Calculated properties

DD-RSH-CAM run on tetragonal AlGaSb2 (space group P-4m2, tetragonal), rhenium substitutional on gallium, ordered alloy (remark: spin-orbit coupling matters here, and is left out; less sure for a partly filled d or f shell) finished: charge-state transition level (+/0) referenced to the VBM = 0.13 eV, charge-state transition level (+/0) under the CBM = 1.03 eV
HSE06 hybrid DFT run on Si2CN4 (space group Aea2), K on Si's site (remark: the host's gap may be too narrow) finished: charge-state transition level (2−/3−) referenced to the VBM = 2.73 eV, charge-state transition level (2−/3−) under the CBM = 3.05 eV
PBEsol on r²SCAN geometries run on an extra W atom in porous organosilicate glass (SiCOH) with two methyl groups to three Si, mean over cells' lowest sites (remark: not checked against measurements; the glass is a bond-switching model; this method may prefer other sites) finished: charge-state transition level (+/0) referenced to the VBM = 2.22 eV
DD-RSH-CAM run on tetragonal TiBaO3 (space group P4mm, tetragonal), interstitial manganese atom (remark: the perfect host is probably unstable at 0 K; a lower state may be missing; less sure for a partly filled d or f shell; this method missed its lab check) finished: charge-state transition level (3+/2+) referenced to the VBM = 3.13 eV, charge-state transition level (3+/2+) under the CBM = 1.18 eV, charge-state transition level (2+/+) referenced to the VBM = 3.66 eV, charge-state transition level (2+/+) under the CBM = 0.66 eV
r²SCAN+rVV10 on r²SCAN geometries run on interstitial Sr in p-OSG (SiCOH), CH3/Si = 2/3, most stable site in each amorphous cell, cell-averaged (remark: not checked against measurements; the glass is a bond-switching model) finished: charge-state transition level (2+/0) referenced to the VBM = 3.74 eV
DD-RSH-CAM run on inverse spinel SnZn2O4 (space group P4122, tetragonal), barium substitutional on zinc, Wyckoff position 4c, coordinated by 4 O at an average distance of 1.99 Å (remark: the host's gap may be too wide) finished: charge-state transition level (2+/+) referenced to the VBM = 0.97 eV, charge-state transition level (2+/+) under the CBM = 3.81 eV, charge-state transition level (+/0) referenced to the VBM = 1.21 eV, charge-state transition level (+/0) under the CBM = 3.57 eV
DD-r²SCAN run on 4H-SiC (space group P63mc), C on Si's site next to Sc on Si's site, in its lowest form at each charge (remark: its two charges lie on unlike sites or axes; not checked against measurements) finished: charge-state transition level (0/−) referenced to the VBM = 1.40 eV, pressure coefficient of the (0/-1) transition level relative to the valence band maximum = -28 meV/GPa, pressure coefficient of E_C − ε(0/-1) = 31 meV/GPa
r2SCAN meta-GGA run on zinc-blende CdTe (space group F-43m, cubic), complex of a cadmium vacancy and a chlorine substitutional on tellurium, lowest-energy configuration for each charge state (remark: not checked against measurements) finished: charge-state transition level (+/−) referenced to the VBM = 0.01 eV, pressure coefficient of the (+1/-1) transition level relative to the valence band maximum = -73 meV/GPa, pressure coefficient of E_C − ε(+1/-1) = 153 meV/GPa
HSE06 hybrid DFT run on diamond (C), complex of substitutional oxygen and substitutional boron, lowest-energy configuration for each charge state (remark: the spin is unsure) finished: charge-state transition level (0/−) referenced to the VBM = 3.57 eV, pressure coefficient of the (0/-1) transition level relative to the valence band maximum = 11 meV/GPa, pressure coefficient of E_C − ε(0/-1) = -6 meV/GPa
DD-r²SCAN run on c-Si, complex of substitutional selenium and substitutional gold, lowest-energy configuration for each charge state finished: charge-state transition level (0/−) referenced to the VBM = 0.97 eV, pressure coefficient of the (0/-1) transition level relative to the valence band maximum = -3 meV/GPa, pressure coefficient of E_C − ε(0/-1) = -14 meV/GPa
DD-RSH-CAM run on rhombohedral YOF (space group R-3m, rhombohedral), cadmium substitutional on yttrium (remark: the host's gap may be too wide; this method missed its lab check) finished: charge-state transition level (+/−) referenced to the VBM = 2.69 eV, charge-state transition level (+/−) under the CBM = 5.84 eV
DD-RSH-CAM run on cadmoselite (CdSe), interstitial palladium atom (remark: a lower state may be missing; spin-orbit coupling matters here, and is left out; less sure for a partly filled d or f shell; this method missed its lab check) finished: charge-state transition level (+/0) referenced to the VBM = 0.90 eV, charge-state transition level (+/0) under the CBM = 1.20 eV